DFT results

BaLaCu10 in Pmmm; r²SCAN; shear modulus: 27 GPa; Young's modulus: 75 GPa
AuGeTe in Pmn2_1; r2SCAN+D4; shear modulus: 14 GPa; Young's modulus: 38 GPa
LiBa3Ti5Ta3O21 in Cmc2_1; LDA; shear modulus: 84 GPa; Young's modulus: 216 GPa
sulvanite Cu3NbTe4; r²SCAN; shear modulus: 23 GPa; Young's modulus: 57 GPa
Ag2MgGeO4 in Pc; r²SCAN; shear modulus: 19 GPa; Young's modulus: 53 GPa
rock salt titanium(II) oxide; PBEsol; shear modulus: 70 GPa; Young's modulus: 193 GPa
V6AlSn in Pm-3; r²SCAN; shear modulus: 67 GPa; Young's modulus: 169 GPa
Hf2Ge in P6_3/mmc; r2SCAN+rVV10; shear modulus: 69 GPa; Young's modulus: 177 GPa
BaLa4Ag5 in P4/mmm; r²SCAN; shear modulus: 17 GPa; Young's modulus: 45 GPa
αII-vanadium oxyphosphate; r²SCAN; shear modulus: 43 GPa; Young's modulus: 97 GPa
silver subfluoride (Ag2F); r2SCAN+D4; shear modulus: 23 GPa; Young's modulus: 65 GPa
Sc2Zr in C2/m; r²SCAN; shear modulus: 42 GPa; Young's modulus: 103 GPa